DFT results

- Sn₂Al₂Sr (I4/mmm): r2SCAN electrons per atom (filled shells, Al 3p) 2.3, band centre from the Fermi level (filled shells, Al 3p) -3.49 eV, electrons per atom (filled shells, Sn 5s) 1.5, band centre from the Fermi level (filled shells, Sn 5s) -7.26 eV, electrons per atom (filled shells, Sn 5p) 2.9, band centre from the Fermi level (filled shells, Sn 5p) -3.01 eV
- Y2AlSi (Pmc21): r2SCAN electrons per atom (filled shells, Y 4d) 2.1, band centre from the Fermi level (filled shells, Y 4d) -1.66 eV, electrons per atom (filled shells, Al 3p) 2.3, band centre from the Fermi level (filled shells, Al 3p) -2.22 eV, electrons per atom (filled shells, Si 3p) 3.1, band centre from the Fermi level (filled shells, Si 3p) -2.51 eV
- SnVTa (I4mm): r2SCAN electrons per atom (filled shells, Ta 5d) 4.2, band centre from the Fermi level (filled shells, Ta 5d) -2.22 eV, electrons per atom (filled shells, V 3d) 4.0, band centre from the Fermi level (filled shells, V 3d) -1.61 eV, electrons per atom (filled shells, Sn 5s) 1.3, band centre from the Fermi level (filled shells, Sn 5s) -8.58 eV
- Rb₄OF₂ (Pbam): r2SCAN+rVV10 electrons per atom (filled shells, Rb 4p) 6.0, band centre from the valence band top (filled shells, Rb 4p) -10.99 eV, electrons per atom (filled shells, O 2p) 5.4, band centre from the valence band top (filled shells, O 2p) -0.20 eV, electrons per atom (filled shells, F 2p) 5.8, band centre from the valence band top (filled shells, F 2p) -4.11 eV
- Sc5AlSn3 (P63/mcm): r2SCAN electrons per atom (filled shells, Sc 3d) 1.9, band centre from the Fermi level (filled shells, Sc 3d) -1.55 eV, electrons per atom (filled shells, Al 3p) 2.2, band centre from the Fermi level (filled shells, Al 3p) -2.62 eV, electrons per atom (filled shells, Sn 5s) 1.4, band centre from the Fermi level (filled shells, Sn 5s) -7.68 eV
- C₂H₁₁N₂O₄P (P2₁/c): r2SCAN+rVV10 electrons per atom (filled shells, C 2p) 2.9, band centre from the valence band top (filled shells, C 2p) -5.08 eV, electrons per atom (filled shells, H 1s) 0.5, band centre from the valence band top (filled shells, H 1s) -6.00 eV, electrons per atom (filled shells, P 3p) 1.1, band centre from the valence band top (filled shells, P 3p) -4.55 eV
- PuU₃K₄S₈ (R3̄m): r2SCAN+rVV10 electrons per atom (filled shells, K 3p) 6.0, band centre from the Fermi level (filled shells, K 3p) -15.07 eV, electrons per atom (filled shells, U 6d) 2.1, electrons per atom (filled shells, U 5f) 3.1, band centre from the Fermi level (filled shells, U 5f) -0.82 eV, electrons per atom (filled shells, Pu 6d) 2.0
- Ga₅Co₃Zr₂ (Ibam): r2SCAN electrons per atom (filled shells, Ga 4p) 2.3, band centre from the Fermi level (filled shells, Ga 4p) -3.56 eV
- ZrCaGeO₅ (P1̄): r2SCAN electrons per atom (filled shells, Zr 4d) 1.7, band centre from the valence band top (filled shells, Zr 4d) -2.74 eV, electrons per atom (filled shells, Ge 4s) 0.5, band centre from the valence band top (filled shells, Ge 4s) -6.64 eV, electrons per atom (filled shells, Ge 4p) 1.0, band centre from the valence band top (filled shells, Ge 4p) -3.83 eV
- Cu₃YTe₃ (Pnnm): r2SCAN electrons per atom (filled shells, Y 4d) 2.1, electrons per atom (filled shells, Cu 3d) 9.8, band centre from the valence band top (filled shells, Cu 3d) -2.87 eV, electrons per atom (filled shells, Te 5s) 1.7, band centre from the valence band top (filled shells, Te 5s) -12.03 eV, electrons per atom (filled shells, Te 5p) 4.7
- C₁₄H₁₈N₃OP (Cmc2₁): r2SCAN+rVV10 electrons per atom (filled shells, O 2p) 5.0, band centre from the valence band top (filled shells, O 2p) -3.49 eV, electrons per atom (filled shells, N 2p) 3.8, band centre from the valence band top (filled shells, N 2p) -5.22 eV
- HfNiLa₂S₅ (Cmc2₁): r2SCAN electrons per atom (filled shells, La 5d) 1.8, electrons per atom (filled shells, La 4f) 0.2, band centre from the Fermi level (filled shells, La 4f) -2.76 eV, electrons per atom (filled shells, Ni 3d) 8.8, band centre from the Fermi level (filled shells, Ni 3d) -1.61 eV, electrons per atom (filled shells, Hf 5d) 2.8
- Ag2MgSnSe4 (I-4): r2SCAN+rVV10 electrons per atom (filled shells, Ag 4d) 9.9, band centre from the valence band top (filled shells, Ag 4d) -3.13 eV, electrons per atom (filled shells, Sn 5s) 1.3, band centre from the valence band top (filled shells, Sn 5s) -8.28 eV, electrons per atom (filled shells, Sn 5p) 2.0, electrons per atom (filled shells, Se 4p) 4.9
- Ce2AcUO8 (Pmmm): r2SCAN+U electrons per atom (filled shells, Ce 5d) 1.3, band centre from the valence band top (filled shells, Ce 5d) -3.83 eV, electrons per atom (filled shells, Ce 4f) 0.8, band centre from the valence band top (filled shells, Ce 4f) -2.30 eV, electrons per atom (filled shells, Ac 6d) 1.1, band centre from the valence band top (filled shells, Ac 6d) -3.47 eV
- Al₂Ga₂Ag₇ (Imm2): r2SCAN electrons per atom (filled shells, Al 3p) 2.5, band centre from the Fermi level (filled shells, Al 3p) -3.67 eV
- VSnSrF₆ (P3̄1c): r2SCAN+U electrons per atom (filled shells, Sn 5s) 1.9, band centre from the valence band top (filled shells, Sn 5s) -5.48 eV, electrons per atom (filled shells, Sn 5p) 0.7, band centre from the valence band top (filled shells, Sn 5p) -6.86 eV, electrons per atom (filled shells, V 3d) 3.4, band centre from the valence band top (filled shells, V 3d) -0.74 eV
- AlZn₄Ba₅ (P4/mmm): r2SCAN electrons per atom (filled shells, Ba 5p) 6.0, band centre from the Fermi level (filled shells, Ba 5p) -14.05 eV, electrons per atom (filled shells, Zn 3d) 10, band centre from the Fermi level (filled shells, Zn 3d) -7.24 eV, electrons per atom (filled shells, Al 3p) 2.7, band centre from the Fermi level (filled shells, Al 3p) -0.91 eV
- TiUK₂Se₄ (P2/m): r2SCAN+rVV10 electrons per atom (filled shells, K 3p) 6.0, band centre from the valence band top (filled shells, K 3p) -14.86 eV, electrons per atom (filled shells, U 6d) 2.3, electrons per atom (filled shells, U 5f) 3.0, band centre from the valence band top (filled shells, U 5f) -0.77 eV, electrons per atom (filled shells, Ti 3d) 2.7
- Fe₇Y₃B₂ (P6₃/mmc): r2SCAN electrons per atom (filled shells, Y 4d) 2.3, band centre from the Fermi level (filled shells, Y 4d) -2.12 eV, electrons per atom (filled shells, Fe 3d) 6.7, band centre from the Fermi level (filled shells, Fe 3d) -2.50 eV, electrons per atom (filled shells, B 2p) 2.8, band centre from the Fermi level (filled shells, B 2p) -3.73 eV
- AcY₂Rb₃Te₆ (C2/m): r2SCAN+rVV10 electrons per atom (filled shells, Te 5s) 1.7, band centre from the valence band top (filled shells, Te 5s) -9.78 eV, electrons per atom (filled shells, Te 5p) 4.8, band centre from the valence band top (filled shells, Te 5p) -1.42 eV
- GaMgGd (P6̄2m): r2SCAN electrons per atom (filled shells, Gd 5d) 2.2, band centre from the Fermi level (filled shells, Gd 5d) -1.92 eV, electrons per atom (filled shells, Gd 4f) 7.0, band centre from the Fermi level (filled shells, Gd 4f) -5.64 eV, electrons per atom (filled shells, Ga 4s) 1.3, band centre from the Fermi level (filled shells, Ga 4s) -6.39 eV
- CuPt₄Ti₃ (Pmma): r2SCAN electrons per atom (filled shells, Ti 3d) 2.8, band centre from the Fermi level (filled shells, Ti 3d) -2.45 eV, electrons per atom (filled shells, Pt 5d) 8.9, band centre from the Fermi level (filled shells, Pt 5d) -4.12 eV, electrons per atom (filled shells, Cu 3d) 9.7, band centre from the Fermi level (filled shells, Cu 3d) -2.98 eV
- C8H12N2O8Zn (P21/c): r2SCAN+rVV10 electrons per atom (filled shells, C 2p) 2.3, band centre from the valence band top (filled shells, C 2p) -5.94 eV, electrons per atom (filled shells, O 2p) 4.9, band centre from the valence band top (filled shells, O 2p) -4.69 eV
- Bi₃AlPd₁₂ (P4/mmm): r2SCAN electrons per atom (filled shells, Pd 4d) 9.3, band centre from the Fermi level (filled shells, Pd 4d) -3.00 eV, electrons per atom (filled shells, Al 3p) 1.9, band centre from the Fermi level (filled shells, Al 3p) -4.19 eV, electrons per atom (filled shells, Bi 6s) 1.7, band centre from the Fermi level (filled shells, Bi 6s) -11.52 eV
- RhZnBa₂O₆ (Fm3̄m): r2SCAN electrons per atom (filled shells, O 2p) 5.1, band centre from the valence band top (filled shells, O 2p) -2.12 eV
- TaNaOCl₄ (C2): r2SCAN+rVV10 electrons per atom (filled shells, Ta 5d) 2.6, band centre from the valence band top (filled shells, Ta 5d) -3.05 eV, electrons per atom (filled shells, O 2p) 4.8, band centre from the valence band top (filled shells, O 2p) -2.51 eV, electrons per atom (filled shells, Cl 3p) 5.4, band centre from the valence band top (filled shells, Cl 3p) -1.41 eV
- BaCu2F6 (C2/m): r2SCAN+U electrons per atom (filled shells, Ba 5p) 6.0, band centre from the valence band top (filled shells, Ba 5p) -9.81 eV, electrons per atom (filled shells, Cu 3d) 9.1, band centre from the valence band top (filled shells, Cu 3d) -2.76 eV, electrons per atom (filled shells, F 2p) 5.8, band centre from the valence band top (filled shells, F 2p) -2.85 eV
- CaSbAs (Cmcm): r2SCAN+rVV10 electrons per atom (filled shells, As 4p) 3.9, band centre from the Fermi level (filled shells, As 4p) -3.13 eV
- SnPd₉Sc₂ (P4/mmm): r2SCAN electrons per atom (filled shells, Sn 5p) 2.4, band centre from the Fermi level (filled shells, Sn 5p) -4.28 eV
- Al₃Cu₂NiSc₃ (P6̄2m): r2SCAN electrons per atom (filled shells, Al 3p) 2.6, band centre from the Fermi level (filled shells, Al 3p) -2.70 eV
- SnAl₂Zn₂ (I4/mmm): r2SCAN electrons per atom (filled shells, Sn 5p) 2.7, band centre from the Fermi level (filled shells, Sn 5p) -3.21 eV
- NiIrZn2 (P4/mmm): r2SCAN electrons per atom (filled shells, Ni 3d) 9.1, band centre from the Fermi level (filled shells, Ni 3d) -1.31 eV, electrons per atom (filled shells, Ir 5d) 8.5, band centre from the Fermi level (filled shells, Ir 5d) -2.65 eV, electrons per atom (filled shells, Zn 3d) 10, band centre from the Fermi level (filled shells, Zn 3d) -7.10 eV